crystal & case & theory & remark & result \\
\hline
amorphous InGaZnO4 (cooled at 3 K/ps) & O atom (bonded to 1 In and 2 Ga; 2.52 Å from the defect) at interstitial H (charge -1; as H on metal; nearest metals Zn at 1.8 Å, In at 2.0 Å, In at 2.4 Å, Ga at 2.7 Å and Ga at 2.7 Å) & HSE06 on r²SCAN geometries & such values missed their lab check; a learned potential made the glass; usually not the lowest form at this charge & ¹⁷O quadrupole coupling constant (C_Q) 3.81 MHz \\
a-InGaZnO (In:Ga:Zn = 1:3:2) & O atom (bonded to 1 In and 2 Ga; 3.63 Å from the defect) at an O vacancy (charge +2; the missing O was bonded to 3 Ga; nearest metals Ga at 1.9 Å, Ga at 1.9 Å, Ga at 2.4 Å, Zn at 2.7 Å and Zn at 3.1 Å) & LAK on r²SCAN geometries & such values missed their lab check; a learned potential made the glass & ¹⁷O quadrupole coupling constant (C_Q) 4.03 MHz \\
amorphous In-Ga-Zn oxide (In:Ga:Zn = 10:1:1) & O atom (bonded to 4 In; 2.96 Å from the defect) (the higher in coupling of 2 such) at an O vacancy (charge 0; the missing O was bonded to 3 In; nearest metals In at 1.7 Å, In at 2.1 Å, In at 2.1 Å, In at 3.1 Å and In at 3.6 Å) & HSE06 on r²SCAN geometries & such values missed their lab check; a learned potential made the glass; the sign means little, as η is near 1 & ¹⁷O quadrupole coupling constant (C_Q) 2.05 MHz \\
a-InGaZnO (In:Ga:Zn = 1:1:2) & O atom (bonded to 1 Ga and 2 Zn; 3.77 Å from the defect) at interstitial H (charge +1; as a hydroxyl; nearest metals Ga at 2.5 Å, Zn at 2.6 Å, Zn at 2.6 Å, Ga at 2.7 Å and In at 2.7 Å) & r²SCAN & such values missed their lab check; a learned potential made the glass & ¹⁷O quadrupole coupling constant (C_Q) 4.91 MHz; η$_{Q}$ 0.56 \\
amorphous In-Ga-Zn oxide (In:Ga:Zn = 1:1:4) & O atom (bonded to 2 In, 1 Ga and 1 Zn; 2.78 Å from the defect) at interstitial H (charge -1; as H on metal; nearest metals Zn at 1.7 Å, In at 2.0 Å, Zn at 2.4 Å, Zn at 3.1 Å and Ga at 3.3 Å) & r²SCAN & such values missed their lab check; a learned potential made the glass; usually not the lowest form at this charge & ¹⁷O quadrupole coupling constant (C_Q) -1.78 MHz; η$_{Q}$ 0.87 \\
Ga$_{2}$O$_{3}$ in the amorphous phase & O atom (bonded to 3 Ga; 2.73 Å from the defect) at an O vacancy holding one H (charge -1; as H on metal; the missing O was bonded to 3 Ga; nearest metals Ga at 1.6 Å, Ga at 1.6 Å, Ga at 2.1 Å, Ga at 3.3 Å and Ga at 3.4 Å) & LAK on r²SCAN geometries & such values missed their lab check; a learned potential made the glass; metals trap two of the electrons, and in HSE06 such forms are almost never as stable as charge +1 & ¹⁷O quadrupole coupling constant (C_Q) 5.30 MHz \\
a-InGaZnO (In:Ga:Zn = 4:2:3) & O atom (bonded to 2 In, 1 Ga and 1 Zn; 3.61 Å from the defect) at interstitial H (charge +1; as a hydroxyl; nearest metals Zn at 2.4 Å, In at 2.4 Å, In at 2.7 Å, In at 2.8 Å and In at 3.0 Å) & r²SCAN & such values missed their lab check; a learned potential made the glass & ¹⁷O quadrupole coupling constant (C_Q) 2.51 MHz; η$_{Q}$ 0.61 \\
amorphous In-Ga-Zn oxide (In:Ga:Zn = 2:1:2) & O atom (bonded to 1 Ga and 3 Zn; 1.88 Å from the defect) at an O vacancy holding one H (charge -1; as H on metal; the missing O was bonded to 2 In and 2 Zn; nearest metals Zn at 2.0 Å, In at 2.1 Å, In at 2.3 Å, Zn at 2.4 Å and Ga at 2.7 Å) & HSE06 on r²SCAN geometries & such values missed their lab check; a learned potential made the glass; it may ionize in a larger cell; metals trap two of the electrons, and in HSE06 such forms are almost never as stable as charge +1 & ¹⁷O quadrupole coupling constant (C_Q) -2.12 MHz \\
a-InGaZnO (In:Ga:Zn = 4:1:1) & O atom (bonded to 2 In and 1 Ga; 2.82 Å from the defect) at interstitial H (charge -1; as a hydroxyl; nearest metals In at 2.4 Å, In at 2.4 Å, In at 2.5 Å, In at 2.9 Å and Ga at 3.0 Å) & r²SCAN & such values missed their lab check; a learned potential made the glass; metals trap two of the electrons, and in HSE06 such forms are almost never as stable as charge +1; includes a lasting rearrangement of the glass & ¹⁷O quadrupole coupling constant (C_Q) 5.41 MHz; η$_{Q}$ 0.15 \\
amorphous oxide of In and Ga in the atomic ratio 1:1 & O atom (bonded to 1 In and 2 Ga at 1.83 to 2.10 Å), defect-free, melt-quenched sample 1 & r²SCAN with semicore states & such values missed their lab check; a learned potential made the glass & ¹⁷O quadrupole coupling constant (C_Q) 3.35 MHz \\
a-InGaZnO (In:Ga:Zn = 1:2:1) & O atom (bonded to 2 In and 2 Zn; 3.65 Å from the defect) at an O vacancy (charge +2; the missing O was bonded to 1 In, 1 Ga and 1 Zn; nearest metals Zn at 2.1 Å, Ga at 2.7 Å, In at 2.9 Å, Zn at 3.4 Å and Ga at 3.5 Å) & LAK on r²SCAN geometries & such values missed their lab check; a learned potential made the glass; includes a lasting rearrangement of the glass & ¹⁷O quadrupole coupling constant (C_Q) 1.36 MHz \\
amorphous In-Ga-Zn oxide (In:Ga:Zn = 5:1:3) & O atom (bonded to 2 Ga and 1 Zn; 3.88 Å from the defect) at interstitial H (charge +1; as a hydroxyl; nearest metals Zn at 2.4 Å, In at 2.6 Å, Ga at 2.6 Å, In at 2.8 Å and In at 3.1 Å) & HSE06 on r²SCAN geometries & such values missed their lab check; a learned potential made the glass & ¹⁷O quadrupole coupling constant (C_Q) 4.67 MHz \\
a-InGaZnO (In:Ga:Zn = 5:1:6) & O atom (neighbours Zn at 1.94 Å (which has 5 O), In at 2.04 Å (6 O), In at 2.18 Å (4 O); 3.98 Å from the defect) at an O vacancy (charge 0; the missing O was bonded to 2 In, 1 Ga and 1 Zn; nearest metals Ga at 1.6 Å, In at 1.8 Å, Zn at 2.3 Å, In at 2.7 Å and In at 3.5 Å) & LAK on r²SCAN geometries & such values missed their lab check; a learned potential made the glass & ¹⁷O quadrupole coupling constant (C_Q) 3.54 MHz; η$_{Q}$ 0.69 \\
a-InGaZnO (In:Ga:Zn = 2:1:3) & O atom (bonded to 2 In and 1 Zn; to 3 In and 1 Zn without the defect; 3.72 Å from the defect) at interstitial H (charge -1; as a hydroxyl; nearest metals Zn at 2.4 Å, Zn at 2.6 Å, In at 2.7 Å, In at 2.7 Å and Zn at 2.8 Å) & r²SCAN & such values missed their lab check; a learned potential made the glass; it may ionize in a larger cell; metals trap two of the electrons, and in HSE06 such forms are almost never as stable as charge +1; includes a lasting rearrangement of the glass & ¹⁷O quadrupole coupling constant (C_Q) 3.97 MHz; η$_{Q}$ 0.74 \\
a-InGaZnO (In:Ga:Zn = 1:3:6) & O atom (bonded to 1 In, 1 Ga and 2 Zn; 2.45 Å from the defect) at an O vacancy holding one H (charge +1; as H on metal; the missing O was bonded to 2 Ga and 2 Zn; nearest metals Ga at 1.8 Å, Ga at 2.3 Å, Zn at 2.3 Å, Zn at 2.5 Å and Zn at 3.2 Å) & r²SCAN & such values missed their lab check; a learned potential made the glass & ¹⁷O quadrupole coupling constant (C_Q) 3.71 MHz; η$_{Q}$ 0.52 \\
amorphous oxide of In and Ga in the atomic ratio 2:1 & O atom (bonded to 3 In and 1 Ga; 3.00 Å from the defect) at interstitial H (charge -1; as H on metal; nearest metals In at 1.8 Å, In at 2.2 Å, In at 2.5 Å, In at 3.0 Å and In at 3.2 Å) & LAK on r²SCAN geometries & such values missed their lab check; a learned potential made the glass; usually not the lowest form at this charge; includes a lasting rearrangement of the glass & ¹⁷O quadrupole coupling constant (C_Q) 2.07 MHz \\
amorphous In2O3 & O atom (bonded to 4 In; 3.38 Å from the defect) at interstitial H (charge +1; as a hydroxyl; nearest metals In at 2.5 Å, In at 2.6 Å, In at 2.7 Å, In at 2.8 Å and In at 3.0 Å) & HSE06 on r²SCAN geometries & such values missed their lab check; a learned potential made the glass & ¹⁷O quadrupole coupling constant (C_Q) -3.56 MHz \\
amorphous In-Ga-Zn oxide (In:Ga:Zn = 2:2:1) & O atom (bonded to 1 In, 2 Ga and 1 Zn; 2.68 Å from the defect) at interstitial H (charge -1; as a hydroxyl; nearest metals Ga at 2.7 Å, Zn at 2.7 Å, In at 2.9 Å, In at 2.9 Å and In at 3.1 Å) & HSE06 on r²SCAN geometries & such values missed their lab check; a learned potential made the glass; metals trap two of the electrons, and in HSE06 such forms are almost never as stable as charge +1 & ¹⁷O quadrupole coupling constant (C_Q) 2.43 MHz \\
a-InGaZnO (In:Ga:Zn = 1:4:1) & O atom (bonded to 3 Ga at 1.83 to 1.98 Å), defect-free, melt-quenched sample 1 & LAK on r²SCAN geometries & such values missed their lab check; a learned potential made the glass & ¹⁷O quadrupole coupling constant (C_Q) 4.59 MHz \\
a-InGaZnO (In:Ga:Zn = 2:1:1) & O atom (bonded to 2 In and 1 Zn; 3.28 Å from the defect) at an O vacancy holding two H (charge +2; as one H on metal and a hydroxyl; the missing O was bonded to 1 In, 1 Ga and 2 Zn; nearest metals In at 1.8 Å, Zn at 2.0 Å, Zn at 2.2 Å, Ga at 2.4 Å and Zn at 3.6 Å) & r²SCAN & such values missed their lab check; a learned potential made the glass & ¹⁷O quadrupole coupling constant (C_Q) 4.98 MHz; η$_{Q}$ 0.26 \\
amorphous oxide of In and Zn in the atomic ratio 5:1 & O atom (bonded to 3 In; 3.81 Å from the defect) at interstitial H (charge +1; as a hydroxyl; nearest metals In at 2.5 Å, In at 2.6 Å, In at 2.7 Å, In at 2.9 Å and In at 3.0 Å) & HSE06 on r²SCAN geometries & such values missed their lab check; a learned potential made the glass & ¹⁷O quadrupole coupling constant (C_Q) 4.30 MHz \\
amorphous oxide of Ga and Zn in the atomic ratio 1:1 & O atom (neighbours Ga at 1.82 Å (which has 3 O), Ga at 1.89 Å (4 O), Zn at 1.93 Å (3 O); 2.92 Å from the defect) at an O vacancy (charge +2; the missing O was bonded to 2 Ga and 2 Zn; nearest metals Ga at 2.5 Å, Zn at 2.6 Å, Zn at 3.0 Å, Ga at 3.1 Å and Zn at 3.1 Å) & LAK on r²SCAN geometries & such values missed their lab check; a learned potential made the glass & ¹⁷O quadrupole coupling constant (C_Q) 6.29 MHz; η$_{Q}$ 0.15 \\